[DFT (PBEsol)] NbN in P-62m, hexagonal, neutral nitrogen vacancy, 36-atom cell, N-rich growth conditions: defect formation energy = 3.44 eV